Calculated properties

[r2SCAN+rVV10] amorphous HfSiO4, one He atom, at one cell's lowest site, centred 3.15 Å from the nearest atom of the undisturbed glass, closest contact He to O 3.15 Å (remark: not checked against measurements; a learned potential made the glass): energy of solution from the gas phase (negative if energetically favourable) = -0.05 eV, zero-point energy correction to the solution energy = 0.01 eV
[DFT (r2SCAN)] Ta₄N₅ in I4/m, substitutional Si on the Ta site (Si_{Ta}) (remark: not checked against measurements): heat of solution of silicon (references: bulk Si and bulk Ta) = 2.66 eV
[PBEsol on r2SCAN geometries] interstitial La atom in hydrogenated amorphous carbon (a-C:H) containing 36 at.% H, charge +1, Fermi level at the gap centre, ⟨lowest-energy site⟩ averaged over the simulation cells (remark: not checked against measurements; the glass is a bond-switching model; the glass settled further in some cells): E_sol (ref. bulk La) = 0.64 eV, solution energy (atomic La reference) = -4.11 eV
[DFT (r2SCAN)] Cu atom inserted into amorphous SrTiO₃, charge +1, Fermi level at the gap centre, ⟨lowest-energy site⟩ averaged over the simulation cells (remark: not checked against measurements; a learned potential made the glass): E_sol (ref. bulk Cu) = 0.39 eV, solution energy (atomic Cu reference) = -3.51 eV
[RPBE on rescaled r2SCAN geometries] RuAl in Pm3̄m, B interstitial (Bᵢ), ground-state configuration, B adjacent to 2 Al and 4 Ru, for B₂H₆ reacting to give dissolved B and free H₂ (remark: not checked against measurements): solution energy E_sol excluding zero-point energy = 0.97 eV, dissolution energy with r2SCAN zero-point correction = 0.67 eV
[DFT (r2SCAN)] interstitial K in Si-rich a-SiN:H (13 at.% H), charge +1, Fermi level at the gap centre, ⟨lowest-energy site⟩ averaged over the simulation cells (remark: not checked against measurements; the glass is a bond-switching model): E_sol (ref. bulk K) = -1.34 eV, solution energy (atomic K reference) = -2.19 eV
[RPBE on rescaled r2SCAN geometries] V in Im3̄m, one carbon atom captured by a single vacancy, C coordinated by 6 V, vacancy formation energy included, C from CH₄ releasing H₂ (remark: not checked against measurements; run without spin, though r2SCAN would give the crystal moments): solution energy E_sol excluding zero-point energy = 2.47 eV, dissolution energy with r2SCAN zero-point correction = 1.94 eV
[PBE0-D3(BJ) on r2SCAN+rVV10 geometries] hydrogenated amorphous silicon nitride (SiN:H) with 20% H (modelled as Si44N62H26), one H2O molecule, at one cell's lowest site, centred 2.12 Å from the nearest atom of the undisturbed glass, closest contact H to N 1.88 Å (remark: not checked against measurements; the glass is a bond-switching model; for the intact gas, which may also react with the glass): energy of solution from the gas phase (negative if energetically favourable) = -0.39 eV
[DD-PBE0 on r2SCAN geometries] extra Mo atom in amorphous fluorosilicate glass (SiOF) with 7% F, charge +1, Fermi level at the gap centre, ⟨lowest-energy site⟩ averaged over the simulation cells (remark: not checked against measurements; the glass is a bond-switching model): solution energy (atomic Mo reference) = -1.88 eV
[RPBE on rescaled r2SCAN geometries] IrAl in Pm3̄m, one F atom captured by the Al monovacancy, F neighbouring 8 Ir and 6 Al, vacancy creation included, F from HF precursor giving off H₂, Al removed to its elemental phase (remark: not checked against measurements; the real crystal is probably full of vacancies, unlike this ideal one): solution energy E_sol excluding zero-point energy = 4.22 eV, dissolution energy with r2SCAN zero-point correction = 4.15 eV
[rev-vdW-DF2 on r2SCAN+rVV10 geometries] H-containing amorphous SiBCN (8 at.% H, simulated as Si₂₈B₂₄N₅₄C₈H₁₀), one CO2 molecule, most stable site in a single supercell, center 2.78 Å from the nearest unperturbed host atom, shortest guest–host distance d(O–H) = 2.21 Å (remark: not checked against measurements; the glass is a bond-switching model; for the intact gas, which may also react with the glass): energy of solution from the gas phase (negative if energetically favourable) = -0.49 eV
[PBE0-D3(BJ) on r2SCAN+rVV10 geometries] methylated silica glass (SiCOH) with three Si atoms for every two methyl groups (simulation cell Si₂₇C₁₈O₄₅H₅₄), one triplet O2 molecule, most stable site in a single supercell, center 2.82 Å from the nearest unperturbed host atom, shortest guest–host distance d(O–H) = 2.61 Å (remark: not checked against measurements; the glass is a bond-switching model; the search can miss sites where the gas takes an electron or reacts): energy of solution from the gas phase (negative if energetically favourable) = -0.20 eV
[RPBE on rescaled r2SCAN geometries] Ni2Al3 in P-3m1, interstitial C, most stable site, C next to 1 Ni and 4 Al, C taken from CH4 with release of H2 (remark: not checked against measurements): solution energy E_sol excluding zero-point energy = 4.13 eV, dissolution energy with r2SCAN zero-point correction = 3.59 eV
[DFT (r2SCAN)] Mo atom inserted into amorphous HfSiO₄, charge +4, Fermi level at the gap centre, ⟨lowest-energy site⟩ averaged over the simulation cells (remark: not checked against measurements; a learned potential made the glass): E_sol (ref. bulk Mo) = 3.57 eV, solution energy (atomic Mo reference) = -2.04 eV
[PBE0-D3(BJ) on r2SCAN+rVV10 geometries] glassy AlN, one Kr atom, most stable site in a single supercell, center 1.98 Å from the nearest unperturbed host atom, shortest guest–host distance d(Kr–N) = 2.63 Å (remark: not checked against measurements; a learned potential made the glass; bonds of the glass change): energy of solution from the gas phase (negative if energetically favourable) = 2.83 eV
[RPBE on r2SCAN geometries] Ru atom inserted into amorphous Ni₅₀Ta₅₀, initial guess: largest voids, structure relaxed, mean across sites (remark: not checked against measurements; a learned potential made the glass): E_sol (ref. bulk Ru) = 0.24 eV, formation energy of the saddle-point configuration of the lowest-barrier hop, with μ_Ru = E(bulk Ru) = 1.44 eV
[HSE06 on r2SCAN geometries] Li atom inserted into amorphous LaAlO₃, charge +1, Fermi level at the gap centre, ⟨lowest-energy site⟩ averaged over the simulation cells (remark: not checked against measurements; a learned potential made the glass): solution energy (atomic Li reference) = -3.51 eV
[PBEsol on r2SCAN geometries] ZrN in Fm3̄m, Cu interstitial (Cuᵢ) (remark: not checked against measurements; it pushes an atom of N off its site): dissolution energy of Cu, referenced to bulk Cu = 7.17 eV
[r2SCAN+rVV10] glassy Nb₂O₅, one Ne atom, most stable site in a single supercell, center 2.89 Å from the nearest unperturbed host atom, shortest guest–host distance d(Ne–O) = 2.91 Å (remark: not checked against measurements; a learned potential made the glass): energy of solution from the gas phase (negative if energetically favourable) = -0.16 eV, zero-point energy correction to the solution energy = 0.01 eV
[RPBE on rescaled r2SCAN geometries] Al in Fm3̄m, B interstitial (Bᵢ), B at the most stable site, with 6 Al neighbors, α-rhombohedral boron reference (remark: the same calculation in r2SCAN missed its lab check on heats of solution): solution energy E_sol excluding zero-point energy = 1.47 eV
[RPBE on rescaled r2SCAN geometries] Ta in Im3̄m, C interstitial (Cᵢ), C in its ground-state site, adjacent to 6 Ta, carbon reference state: diamond (remark: the same calculation in r2SCAN missed its lab check on heats of solution): solution energy E_sol excluding zero-point energy = -1.08 eV
[PBE0-D3(BJ) on r2SCAN+rVV10 geometries] a-SiCN:H (21 at.% H, Si₄₆N₃₂C₂₆H₂₈), one CO2 molecule, most stable site in a single supercell, center 2.38 Å from the nearest unperturbed host atom, shortest guest–host distance d(O–H) = 2.24 Å (remark: not checked against measurements; the glass is a bond-switching model; for the intact gas, which may also react with the glass): energy of solution from the gas phase (negative if energetically favourable) = -0.42 eV
[r2SCAN+rVV10 on r2SCAN geometries] an extra K atom in amorphous Al3O3N, charge +1, Fermi level at mid-gap, mean over cells' lowest sites (remark: not checked against measurements; a learned potential made the glass; the glass settled further in some cells): E_sol (ref. bulk K) = -0.30 eV, solution energy (atomic K reference) = -1.22 eV
[DFT (r2SCAN)] RuTi in Pm-3m, H trapped at a vacancy of Ti, H next to 2 Ru and 2 Ti, including the vacancy's formation, H taken from H2 gas, removed Ti referred to the pure element (remark: not checked against measurements): solution energy E_sol excluding zero-point energy = 3.44 eV
[DD-PBE0 on r2SCAN geometries] Ba atom inserted into amorphous Si₃N₄, charge +2, Fermi level at the gap centre, ⟨lowest-energy site⟩ averaged over the simulation cells (remark: not checked against measurements; a learned potential made the glass; the guest binds to a flaw of the glass in some cells): solution energy (atomic Ba reference) = -2.76 eV
[rev-vdW-DF2 on r2SCAN+rVV10 geometries] amorphous SiO2 of ordinary density, built by bond switching, one H2O molecule, at one cell's lowest site, centred 2.11 Å from the nearest atom of the undisturbed glass, closest contact H to O 1.83 Å (remark: not checked against measurements; the glass is a bond-switching model): energy of solution from the gas phase (negative if energetically favourable) = -0.49 eV
[RPBE on r2SCAN geometries] TiAl3 in I4/mmm, In on Al's site, the lowest of the inequivalent sites, rich limits set by the pure elements or spontaneous vacancies, ignoring other compounds (remark: not checked against measurements): heat of solution of bulk indium at the Ti-rich limit = 0.34 eV, heat of solution of bulk indium at the Al-rich limit = 0.86 eV
[DFT (r2SCAN)] Si atom inserted into amorphous WSi₂, initial guess: largest voids, structure relaxed, mean across sites (remark: not checked against measurements; a learned potential made the glass): E_sol (ref. bulk Si) = 0.53 eV
[r2SCAN+rVV10] borophosphosilicate glass with a 3:2:14 molar ratio of boron to phosphorus to silicon (model composition Si₂₈B₆P₄O₇₅), one H2 molecule, most stable site in a single supercell, center 2.98 Å from the nearest unperturbed host atom, shortest guest–host distance d(H–O) = 2.73 Å (remark: not checked against measurements; the glass is a bond-switching model): energy of solution from the gas phase (negative if energetically favourable) = -0.12 eV, zero-point energy correction to the solution energy = 0.06 eV
[r2SCAN+rVV10] glassy Si₄O₅N₂, one He atom, most stable site in a single supercell, center 2.86 Å from the nearest unperturbed host atom, shortest guest–host distance d(He–O) = 2.87 Å (remark: not checked against measurements; a learned potential made the glass): energy of solution from the gas phase (negative if energetically favourable) = -0.04 eV, zero-point energy correction to the solution energy = 0.02 eV
[RPBE on rescaled r2SCAN geometries] NiSi in Pnma, one H atom captured by the Si monovacancy, H neighboring 3 Ni, incl. Si vacancy formation, μ_H from H₂(g), μ_Si from pure Si (remark: not checked against measurements): solution energy E_sol excluding zero-point energy = 1.53 eV, dissolution energy with r2SCAN zero-point correction = 1.57 eV
[r2SCAN+rVV10 on r2SCAN geometries] Ru atom inserted into amorphous Hf₂Si₂O₅N₂, charge +3, Fermi level at the gap centre, ⟨lowest-energy site⟩ averaged over the simulation cells (remark: not checked against measurements; a learned potential made the glass): E_sol (ref. bulk Ru) = 4.02 eV, solution energy (atomic Ru reference) = -2.65 eV